{"compound": "monoclinic Sr₂MnZnO₂S₂", "space_group": "Cm, no. 8", "system": "Zn-site Hg, sublattice concentration 1/4", "method": "HSE06", "computed widest gap in the density of states around E_F [eV]": 2.720, "computed energy separation between the highest filled and lowest empty states [eV]": 2.720, "net spin magnetisation per cell [Bohr magnetons]": 0.000, "largest single-site spin moment (m_max) [Bohr magnetons]": 4.055}